Computed values

| Crystal | Space group | System | Functional | DOS near E_F (about ±0.4 eV) [states/eV per atom] |
|---|---|---|---|---|
| Co2Sc2Si | C2/m | V_Sc^0 center, 35 atoms per supercell | r²SCAN | 0.833 |